compound; symmetry; theory; theoretical least direct gap [eV]
CoCs₂Se₂; Ibam, orthorhombic; HSE06; 3.26